DFT results

- CrF3·9H2O (R3): r2SCAN+U+rVV10 bulk modulus K 35 GPa